Computed values

| crystal | space group | system | theory | energy relative to the unstrained cell [meV/atom] | shear stress [GPa] |
|---|---|---|---|---|---|
| zinc-blende InP | F-43m | +1.8% shear strain between [001] and [110] | r2SCAN meta-GGA | 1.195 | 0.826 |